harmonic transition-state theory on RPBE//rev-vdW-DF2 gives *RuO$_{2}$ → *RuO + *O over Ru(10$\bar{1}$5) a log10 of the forward rate constant in s⁻¹ at 200 °C of 8.4, a log10 of the forward rate constant in s⁻¹ at 300 °C of 9.2, a log10 of the forward rate constant in s⁻¹ at 400 °C of 9.7, a lg(k$_{rev}$/s⁻¹) at 300 °C, site-normalised, unit coverages of 4.0 and a log10 of the fraction of gas-phase collisions with the surface that lead to reaction at 300 °C of 0.0.
ωB97M-V//r²SCAN+rVV10 predicts that the reaction HfH* + F* + H2(g) → HfH2* + HF(g) at a top Hf atom (originally bonded to 6 F) on amorphous-phase HfF$_{4}$ (cell area 1.39 nm²) (remark: not checked against measurements; one site of one small amorphous model) has a reaction energy of the ligand's uptake of 1.92 eV.
ωB97M-V//ωB97X-D3(BJ) predicts that the gas-phase dissociation IrOF → IrF + O (remark: not checked against measurements; unsure, as CCSD(T) disagrees; includes a large, rough spin-orbit shift) has a 0 K bond dissociation energy of 5.50 eV.
r²SCAN predicts that Ag on Ti's site next to a vacancy of Ti in C54 TiSi2 (space group Fddd) (in the lowest form on its migration path) (remark: a rival form or path lies close; not checked against measurements) has a lowest eigenvalue of the elastic dipole tensor (positive for lattice expansion) of -5.3 eV, an intermediate principal elastic dipole component (sign convention: positive = expansive) of 2.0 eV and an elastic dipole tensor, max. principal value (> 0 for expansion) of 5.3 eV.